## WC-type vanadium(III) nitride (space group P-6m2), (20-21) facet
DFT-PBEsol results
surface energy: 3.35 J/m²